| formula | case | theory | remark | ΔE_seg of Y from the middle of the slab (favorable if < 0) [eV per Y] |
|---|---|---|---|---|
| slab model of the monoclinic Hf0.5Zr0.5O2 (-111) surface (P21/c, free-standing, 6 cation layers) | Hf and Zr in alternate planes, bare, doped with 1 Y for Hf and 1 interstitial H per 44 Å² cell, dopants in the second cation layer | LDA on r2SCAN+rVV10 geometries | the same calculation in r2SCAN+rVV10 missed its lab check | 0.000 |
| freestanding (0001)-oriented film of wurtzite AlN (P63mc, 7 cation layers thick) | 2×2 supercell, 3 × (OH⁻ on the +P face, H⁺ on the −P face), 1 Y_Al per 33 Å² cell in the outermost +P cation layer | r2SCAN+rVV10 | this method missed its lab check; includes a lasting rearrangement of the host | -3.795 |